{"formula": "MoRu3", "sg": "I4/mmm", "xc": "hybrid DFT (HSE06)", "volume per atom [Å³ per atom]": 14}
{"formula": "Ba3Be3As2PH3", "sg": "R3", "xc": "DFT (r2SCAN)", "calculated band gap [eV]": 1.8}